Calculated properties

Task: estimate the r²SCAN result for IrLaGe (No. 109).
Answer: resistivity at 300 K 82.4 μΩ cm